{"compound": "CdTe (F-43m) with N replacing 1.56% of the Te atoms (2.3×10²⁰ cm⁻³)", "system": "periodic array of neutral dopants, at the undoped r2SCAN+rVV10 lattice, no spin-orbit coupling", "method": "LAK on r²SCAN geometries", "remark": "the same calculation in HSE06 missed its lab check", "Burstein–Moss shift of the undoped host at the same hole concentration in the rigid-band approximation [eV]": 0.164, "hole optical mass from rigid-band filling of the pure host to the same carrier concentration [m₀]": 0.604, "unscreened Drude plasma frequency of the pure host with equivalent rigid-band hole doping [eV]": 0.718}
{"compound": "bixbyite indium sesquioxide", "system": "boron dopant on an oxygen site, charge +5, B relaxed off the site, like an interstitial beside a vacancy, no free-carrier scattering, 1e20 defects/cm³", "method": "HSE06 (partly with r²SCAN force constants) + T-matrix and Boltzmann transport", "remark": "the same calculation in r2SCAN missed its lab check on dopants that give free carriers; the defect's scattering is probably a little low", "mean inverse phonon lifetime at 0.5 THz from defect-induced force-constant changes alone [ns⁻¹]": 0.35, "mean inverse phonon lifetime at 1 THz from defect-induced force-constant changes alone [ns⁻¹]": 5.9, "mean inverse phonon lifetime at 1.5 THz from defect-induced force-constant changes alone [ns⁻¹]": 32, "mean inverse phonon lifetime at 2 THz from defect-induced force-constant changes alone [ns⁻¹]": 120, "mean inverse phonon lifetime at 3 THz from defect-induced force-constant changes alone [ns⁻¹]": 210, "mean inverse phonon lifetime at 4 THz from defect-induced force-constant changes alone [ns⁻¹]": 180}
{"compound": "acid dissociation equilibrium [Fe(C3H4N2)2(H2O)4]³⁺ ⇌ [Fe(C3H4N2)2(OH)(H2O)3]²⁺ + H⁺ in water", "system": "ligand, in any protonation state: imidazole", "method": "PBE0-D3(BJ)/SMD//B3LYP-D4 with no outer waters and a literature proton hydration energy", "remark": "the same calculation in ωB97M-V/SMD missed its lab check; the method's mean absolute error on like measurements is 4.1 log units", "pKa (25 °C)": -2.5}
{"compound": "antimony-doped 4H-SiC (P6_3mc) with [Sb_C] = 3.8×10²⁰ cm⁻³ (0.781% of that sublattice)", "system": "periodic array of neutral dopants, site beside 4 Si (hexagonal), at the undoped r2SCAN lattice, site symmetry 3m, no spin-orbit coupling", "method": "LAK on r²SCAN geometries", "remark": "not checked against measurements; another form is close in energy, and other methods may prefer it; its carriers are neither clearly free nor bound; the valence band edge is ill-defined", "doping shift ΔEv of the lowest-energy component of the split VB edge [eV]": -0.068, "spectral weight w of the lowest-lying state split from the VB edge [%]": 67, "dopant-induced energy shift of the second-lowest-lying state split from the valence-band edge [eV]": 0.330, "spectral weight w of the second-lowest-lying state split from the VB edge [%]": 26}
{"compound": "ZnO (P63mc) at a doping level of 1.2×10²¹ cm⁻³ (2.78% substitution of Zn by As)", "system": "periodic array of neutral dopants, at the undoped r2SCAN lattice, site symmetry m, no spin-orbit coupling", "method": "TASK on r²SCAN geometries", "remark": "not checked against measurements; another form is close in energy, and other methods may prefer it", "calculated mean height above the valence band edge of the impurity band in the forbidden gap [eV]": 0.34, "calculated lower edge of the in-gap impurity band relative to the VBM [eV]": 0.17, "calculated upper edge of the in-gap impurity band relative to the VBM [eV]": 0.43, "electron occupancy of the impurity band in the bandgap [%]": 100, "As contribution to the impurity band in the band gap [%]": 12, "combined contribution of the sites adjacent to the As dopant to the in-gap defect band [%]": 63}
{"compound": "Si vacancy near the interface of a SiO2 layer on 4H-SiC(11-20)", "system": "6.8 Å into the 4H-SiC from interface 1, at a site bonded to 4 C", "method": "TASK", "remark": "one site in one model; the defect moves or rebonds away from this site; the same calculation in HSE06 missed its lab check", "effective correlation energy U for defect charge q = +1 [eV]": 1.01, "effective correlation energy U for defect charge q = 0 [eV]": -1.13, "effective correlation energy U for defect charge q = -1 [eV]": 1.21}
{"compound": "ZnTe (F-43m) with Br replacing 3.12% of the Te atoms (5.6×10²⁰ cm⁻³)", "system": "periodic array of neutral dopants, at the undoped r2SCAN+rVV10 lattice, no spin-orbit coupling", "method": "r2SCAN", "remark": "the same calculation in HSE06 missed its lab check; the Fermi level is uncertain; the sampled k-points may miss some valleys", "Fermi level relative to the valence band maximum [eV]": 2.438, "optical band gap widening [eV]": 0.632}
{"compound": "SiO2(101) (α-cristobalite, 4.9 single silanols/nm²)", "system": "band of the bend of OH bonded to Si (mixed with the motion of the slab's own bonds; Si-O stretch of OH bonded to Si; 2 modes per cell) at the reacting site before the step O-HfCl3* + H2O2 → O-HfCl2(OOH)* + HCl (earlier: HfCl4 binds at O-H and loses Cl as HCl), 1.6 nm² cell", "method": "r²SCAN+rVV10", "remark": "such values missed their lab check in r2SCAN+rVV10; less sure, as it couples to atoms that were held", "mean harmonic wavenumber weighted by IR intensity [cm^-1]": 864}
{"compound": "atomic H adsorbed on Al/Ni-terminated NiAl(110) precovered with 1.2 iPr-dad per nm²", "system": "1.64 nm² cell, iPr-dad: 1,4-diisopropyl-1,4-diazabutadiene", "method": "rev-vdW-DF2", "d_min(H–Ni), adsorbate H to surface Ni [angstrom]": 1.69}
{"compound": "hexagonal tungsten monocarbide", "space_group": "#187", "system": "rhenium diffusion via vacancies, on W's site, paired with a vacancy of W", "method": "optB86b-vdW on r²SCAN geometries", "remark": "the same calculation in r2SCAN missed its lab check", "Ea for diffusion at constant cv [eV]": 3.98}
{"compound": "reaction Ni(CH2CHCH2)(Cp)* → Ni(CH2CHCH)(Cp)* + H* on Si-terminated NiSi2(111) precovered with 7.8 Cl per nm²", "system": "1.15 nm² cell", "method": "harmonic transition-state theory on RPBE//rev-vdW-DF2", "remark": "the surface itself rearranges; the layer rearranges into a higher form than its reference, and a lower one may exist; may be too fast, as any rise to the separated fragments isn't counted", "log10 k_fwd (s⁻¹) at 200 °C": -21.8, "log10 k_fwd (s⁻¹) at 300 °C": -15.9, "log10 k_fwd (s⁻¹) at 400 °C": -11.7, "log10 of the reactive sticking coefficient at 300 °C, neglecting site blocking by the layer": -33.2}
{"compound": "AlBrI2 adsorbate on D0₂₃-type ZrAl3(110), Al termination", "method": "rev-vdW-DF2", "remark": "some starts fell apart, so it may be short-lived", "d_min(Al–Zr), adsorbate Al to surface Zr [angstrom]": 2.79, "shortest Al_ads–Al_surf distance [angstrom]": 2.85, "d_min(Br–Al), adsorbate Br to surface Al [angstrom]": 2.53, "d_min(I–Al), adsorbate I to surface Al [angstrom]": 2.87, "Al–Br bond length in the adsorbate [angstrom]": 2.61, "maximum Al-I bond length within the adsorbate [angstrom]": 2.74}
{"compound": "lone In ad-atom directly on InP(110), with no layer in between", "system": "unreacted with the surface", "method": "rev-vdW-DF2", "remark": "the same calculation in r2SCAN+rVV10 missed its lab check", "adatom adsorption energy vs. free atom, sign chosen so that positive means bound [eV]": 1.98}
{"compound": "cubic aluminium arsenide", "space_group": "#216", "system": "under a constant hydrostatic pressure of 4 GPa, in tension along [111], other stresses relaxed, stress and strain counted from the hydrostatic state", "method": "HSE06 on r²SCAN geometries", "remark": "on a coarse k-mesh that may miss the band edges", "Eg at σ_max(r2SCAN) [eV]": 0.46}
{"compound": "CH3CH2I on Ru(0001) precovered with C8H12 (1,5-cyclooctadiene) at 1.3 per nm²", "system": "1.59 nm² cell, cod: 1,5-cyclooctadiene", "method": "RPBE//rev-vdW-DF2", "remark": "the same calculation in rev-vdW-DF2 missed its lab check on clean surfaces", "energy of adsorption (negative = exothermic) [eV]": -0.17}
{"compound": "hydroxylated alpha-Al2O3 (0001) carrying 15.3 × 10¹⁴ bridging OH/cm²", "system": "band of the O-H stretch of hydrogen-bonded OH bonded to two Al (one mode per cell) at the reacting site after the step O-H* + Ru(EtCp)2 → O-Ru(EtCp)* + EtCpH, 1.4 nm² cell", "method": "r²SCAN+rVV10", "remark": "such values missed their lab check in r2SCAN+rVV10; the product may have lower forms", "harmonic vibrational wavenumber ν̃ [cm^-1]": 3751, "harmonic frequency of the deuterated isotopologue (D replacing H) [cm^-1]": 2729}
{"compound": "non-crystalline In-Zn oxide of metal composition In:Zn = 2:1", "system": "O atom (neighbours Zn at 1.98 Å (which has 4 O), In at 2.16 Å (6 O), In at 2.19 Å (6 O), In at 2.30 Å (6 O)), defect-free, quenched sample 6, 1 eV broadening, energy scale calibrated to ZnO's measured peak", "method": "r²SCAN with half a core hole", "remark": "such values missed their lab check; a learned potential made the glass", "rising-edge energy at 0.25 Mb in the O K-edge absorption spectrum [eV]": 531.56, "center of mass of the O K-edge XAS spectrum between 528 and 548 eV [eV]": 538.34, "X-ray absorption peak energy Ep (O K edge, 1st of 3 peaks) [eV]": 533.7, "E_peak (O K-edge XAS, 2nd of 3 peaks) [eV]": 536.8, "O K-edge photoabsorption peak location (no. 3 of 3) [eV]": 539.4}
{"compound": "Ar at the Σ5 (210)[001] symmetric tilt grain boundary in bcc Mo", "system": "substituting on the most compressed Mo site, one solute atom per 0.89 nm²", "method": "r2SCAN", "remark": "this method missed its lab check", "energy of the segregated solute minus that of the solute on a substitutional site in bulk Mo [eV]": -0.99}
{"compound": "zinc-blende ZnSe", "space_group": "#216", "system": "hydrogen interstitial, charge +1, no free-carrier scattering, 1e20 defects/cm³", "method": "PBEsol (partly with r²SCAN force constants) + T-matrix and Boltzmann transport", "remark": "the same calculation in r2SCAN missed its lab check on dopants that give free carriers; the defect's scattering is probably a little low; rough, as an atom is too loosely held to be harmonic", "lattice thermal conductivity reduction at 300 K [%]": 46, "additional thermal resistivity at 300 K [m K/kW]": 47}
{"compound": "Ruddlesden-Popper Sr4Ti3O10 with 2 Sn for Ti in 2 formula units", "system": "lowest arrangement found, stress-free, space group Cmce, the ideal Ruddlesden-Popper cell's axes a ≤ b", "method": "r²SCAN+rVV10", "remark": "not checked against measurements; the Ruddlesden-Popper cell can't hold tilts that may lower it; functionals give different space groups", "lattice parameter a [angstrom]": 3.923, "b [angstrom]": 3.923, "lattice constant c [angstrom]": 28.510, "V/Z [Å^3]": 219.40, "mean interoctahedral B–X–B bond angle [°]": 172.0}
{"compound": "cubic osmium monosilicide", "space_group": "#221", "system": "freestanding [100]-oriented nanowire, 0.81 nm in diameter,, 12 atoms per repeat, as Os6Si6, 300 K, current along the wire", "method": "r2SCAN", "remark": "not checked against measurements; magnetic here, unlike the bulk, perhaps spuriously; functionals differ widely on its moments; its moments gain little, and may vanish with more k-points", "conductance in the ballistic limit [G₀]": 6.52, "Sharvin conductance per unit area [×10¹⁵ S/m²]": 0.974, "(G_bal/A)/(G_bal/A)_bulk": 2.24, "ratio of electrical conductivity to that of the bulk for a common constant relaxation time": 0.719, "ratio of majority-spin to total ballistic conductance [%]": 44}
{"compound": "tetragonal Nb4N3", "space_group": "#139", "system": "bound Cl–vacancy pair, with the vacancy on the Nb site,, the lowest of the inequivalent Nb sites, Cl next to 5 Nb and 8 N, including the vacancy's formation, Cl taken from HCl with release of H2, removed Nb referred to the pure element", "method": "PBEsol on rescaled r²SCAN geometries", "remark": "not checked against measurements", "E_sol (no ZPE) [eV]": 2.81, "solution energy including r2SCAN zero-point energy [eV]": 2.81}
{"compound": "pristine (001) facet of C54-type TiSi2", "system": "C atom (bonded to 3 H and B) of intact adsorbed BMe3, coverage 0.64 per nm²", "method": "RPBE ΔSCF on r²SCAN+rVV10 geometries", "remark": "not checked against measurements; the thin slab distorts; the surface is metastable, as it has a lower form; a bond of the surface opens", "core-level C 1s binding-energy shift (relative to C bonded to 3 H and B in gaseous BMe3, after adding the adsorbate-free surface's work function) [eV]": -2.17}
{"compound": "4H-carborundum", "system": "titanium dopant on a silicon site next to a magnesium dopant on a silicon site, 4H polytype, charge -1, spin 1/2, on the quasi-cubic site of Si and the quasi-cubic site of Si, about C1 symmetry, nucleus: C with 4 Si at 1.88 to 1.90 Å, 2.88 Å from the atom with the most spin", "method": "r²SCAN on HSE06 geometries", "remark": "in a test radical the isotropic part was over 25% off the all-electron value", "A_iso(¹³C) [MHz]": 15.8, "dipolar part of the ¹³C hyperfine interaction, (A∥ − A_iso)/2 [MHz]": 6.38}
{"compound": "wurtzite aluminium nitride", "system": "missing nitrogen atom next to a lithium dopant on an aluminum site, charge 0, spin 1/2, about Cs symmetry, nucleus: Li with 3 N at 1.94 to 1.96 Å, part of the defect, 3.42 Å from the atom with the most spin", "method": "HSE06", "⁷Li isotropic hyperfine coupling constant [MHz]": 0.03, "anisotropic ⁷Li hyperfine constant b (A∥ = a + 2b) [MHz]": 1.54, "CQ(⁷Li) [MHz]": -0.41, "EFG asymmetry (Vxx − Vyy)/Vzz": 0.11, "net unpaired spin inside the atomic Voronoi polyhedron [electrons]": 0.076, "atomic p spin population ρp (PAW sphere) [electrons]": 0.002}
{"compound": "hexagonal lanthanum(III) oxide", "space_group": "#164", "system": "chromium dopant on a lanthanum site, net spin 1 μB at charge +4 and 0 μB at charge +3", "method": "r2SCAN", "remark": "one charge would lose its carrier to a band; the host itself traps this carrier about as well; this method missed its lab check", "(4+/3+) defect level above the top of the valence band [eV]": -0.31, "(4+/3+) defect level below the bottom of the conduction band [eV]": 4.53}
{"compound": "interstitial O in amorphous In-Ga-Zn oxide (In:Ga:Zn = 3:1:2)", "system": "at a site where it rests at charge 0 as a peroxide ion, with O bonded to Zn at 1.93 Å, In at 2.44 Å, and O bonded to In at 2.27 Å, In at 2.31 Å, In at 2.32 Å, Fermi level at the conduction band minimum, against ½O2", "method": "HSE06 (relaxed in HSE06)", "remark": "a learned potential made the glass; not checked against measurements, and a related check on crystals missed; one site in one model; includes a lasting rearrangement of the glass; a lower form of another sort isn't counted", "E_form, charge state -1 [eV]": 0.51}
{"compound": "zinc-blende AlP", "space_group": "F-43m", "system": "Pd on Al's site, with the pure elements as reservoirs", "method": "rev-vdW-DF2 with HSE06 band edges", "remark": "not checked against measurements", "formation energy for EF in the middle of the band gap [eV]": 2.75, "preferred defect charge q with the electron chemical potential at mid-gap [e]": 0.00}
{"compound": "adsorbed Co monomer on Ti(0001) stretched biaxially by 3%", "method": "PBEsol", "remark": "the adatom is metastable, as it's lower once it enters or rearranges the surface; functionals disagree on its spin", "shortest distance to an Ti atom at the most stable adsorption site [angstrom]": 2.26, "had at the global-minimum site (zero at the clean surface's outermost atom) [angstrom]": 1.50, "Hirshfeld spin moment (absolute value) of the adsorbed atom at its global-minimum adsorption site [μB]": 0.03}
{"compound": "non-crystalline In–Ga–Zn oxide with [In]:[Ga]:[Zn] = 1:3:2", "system": "O atom (bonded to 1 In, 1 Ga and 2 Zn at 1.87 to 2.24 Å), defect-free, quenched sample 8", "method": "r²SCAN with semicore states", "remark": "such values missed their lab check; a learned potential made the glass", "¹⁷O NMR quadrupolar coupling parameter C_Q [MHz]": -1.40}
{"compound": "non-crystalline In–Ga–Zn oxide with [In]:[Ga]:[Zn] = 4:2:3", "system": "O atom (bonded to 1 In and 2 Zn; to 2 In and 2 Zn without the defect; 2.51 Å from the defect) at an O vacancy with one H 2.7 Å away (charge -1; as H on metal; the missing O was bonded to 1 In, 1 Ga and 1 Zn; the metals nearest to the vacant site are Zn at 1.8 Å, In at 1.8 Å, In at 2.8 Å, In at 2.9 Å and Ga at 3.1 Å)", "method": "r2SCAN", "remark": "not checked against measurements; a learned potential made the glass; metals trap two of the electrons, and in HSE06 such forms are almost never as stable as charge +1; without the cell's charged background, about 0.2 eV higher per unit of positive charge; with the core hole its sign may differ", "O 1s binding energy shift without final-state effects, relative to the O average in the defect-free film [eV]": -0.20, "O 1s binding energy shift in the initial-state approximation, relative to the same atom without the defect [eV]": -0.06}
{"compound": "amorphous InGaZnO4 (a-InGaZnO4)", "system": "O atom (bonded to 1 In, 1 Ga and 2 Zn; 2.47 Å from the defect) at an O vacancy holding one H (charge -1; as H on metal; the missing O was bonded to 1 Ga and 3 Zn; nearest metals Zn at 1.6 Å, Zn at 1.8 Å, Ga at 1.9 Å, Zn at 2.0 Å and In at 3.4 Å)", "method": "HSE06 on r²SCAN geometries", "remark": "such values missed their lab check; a learned potential made the glass; metals trap two of the electrons, and in HSE06 such forms are almost never as stable as charge +1", "¹⁷O NMR quadrupolar coupling parameter C_Q [MHz]": -2.36}